With HSE, we obtain for N-vacancy defect near the interface between SiO2 and GaN(1-100) (1.7 Å deep in GaN, measured from interface 1, 4-fold coordinated by Ga) (remark: one site in one model; this method missed its lab check) an isotropic Ga-69 hyperfine coupling of the atom with the most spin (charge state -2) of 2421.6 MHz.
Calculations on a Ga dangling bond (backed by three N) with Ge in place of the Ga near the interface of SiO2 on the polar faces of Al0.25Ga0.75N (0.5 Å into the Al0.25Ga0.75N from interface 1, the metal face, (0001), of Al0.25Ga0.75N against SiO2) with HSE (remark: one site in one model; this method missed its lab check) yield an isotropic Ga-69 hyperfine coupling of the atom with the most spin (charge state -1) of 4174.6 MHz.